B2 ScRu [Pm-3m] | WC | computed band gap 0.00 eV
Ba$_2$SrSnSe$_3$S [Pm] | HSE | computed band gap 2.41 eV